DFT results

* Hf5Co2Te2 [Cmcm]: DFT-r2SCAN magnetic moment 0.00 μB per atom